Simulation summary

According to PBEsol, Co5Ga6 (space group Immm) has a Debye temperature derived from elastic moduli of 451.8 K.